PBEsol on HSE06 geometries gives palladium substituting for aluminum in 2H-aluminum nitride (charge state -2, total spin 1/2, point group approx. Cs) a summed spin population Σρ(Al) of 0.05 electrons, a summed spin population Σρ(N) of 0.36 electrons and a summed spin population Σρ(Pd) of 0.59 electrons.
DD-PBE0 on HSE06 geometries gives Ga on Al's site next to a vacancy of O in θ-Al2O3 (space group C2/m) (charge +1, spin 1/2, on the Al site with 4 O at a mean 1.77 Å and the O site with 3 Al at a mean 1.83 Å, about Cs symmetry) (remark: this charge is never the stable one) a summed spin population Σρ(Al) of 0.17 electrons, a summed spin population Σρ(Ga) of 0.49 electrons and a summed spin population Σρ(O) of 0.34 electrons.